SevenNet-l3i5 (machine-learned potential) gives IrCo<sub>2</sub>AlGa<sub>2</sub> (I4mm) a K<sub>0</sub> of 209 GPa. GGA-PBEsol gives ZnCuSi (F-43m) a K<sub>0</sub> of 107 GPa. GGA-PBEsol predicts that RaSrBr<sub>4</sub> (R-3m) has a K<sub>0</sub> of 29 GPa. SevenNet-0 (machine-learned potential) gives VMoC2 (R3m) a K<sub>0</sub> of 307 GPa. vdW-DF-cx gives Sr2SCl2 (R-3m) a K<sub>0</sub> of 19 GPa. PET-MAD-S 1.6+D3(BJ) (machine-learned potential) gives AsPTe<sub>3</sub> (P2/m) a K<sub>0</sub> of 36 GPa. GGA-PBEsol gives Co<sub>2</sub>Zn<sub>2</sub>Si (P-3m1) a K<sub>0</sub> of 160 GPa. GGA-PBEsol gives ZrNbSn<sub>2</sub>Sb<sub>2</sub> (P4mm) a K<sub>0</sub> of 107 GPa.